When Ag2CuSn (P21/m) ((001) biaxial strain, ε = +2.4%) is calculated with LDA (remark: doubtful: the k-mesh, or the interpolation on it, may be too coarse), the DOS within ~0.2 eV of EF is 0.272 states/eV per atom.
When Ta4NbC5 (R-3m) is calculated with PBEsol, the DOS within ~0.2 eV of EF is 0.339 states/eV per atom.
When YGa3B3 (R3m) is calculated with PBEsol, the DOS within ~0.2 eV of EF is 0.293 states/eV per atom.
We ran LDA on Ge2ZrNbO6 (P4/mmm) and found that its DOS within ~0.2 eV of EF is 0.372 states/eV per atom.